Calculated properties

When HNEtMe adsorbed on bare Co(0001) (not dissociated, surface concentration 1.19E14 cm-2) is calculated with vdW-DF2, the min. d(N–Co), adsorbate N to surface Co is 2.28 Å.